DFT results

Q: What does PBE give for the (110) surface of Al (space group Fm-3m) (5.6 Å film)?
A: The work function Φ is 4.11 eV.
When it is measured, the work function is 4.28 eV (fcc, (110) face).

Task: estimate the r2SCAN result for the (010) orthorhombic ordered W0.2Mo0.8C surface (space group No. 38) (thickness t = 14.5 Å).
Answer: work function Φ 4.22 eV

Q: What does PBE give for the (0001) surface of LiAg3 (space group P63/mmc) (11.7 Å film)?
A: The work function Φ is 4.07 eV.

Task: estimate the PBEsol result for the (010) orthorhombic ordered Ta0.5Nb0.5As0.5P0.5 surface (space group No. 44) (thickness t = 10.2 Å).
Answer: work function Φ 4.67 eV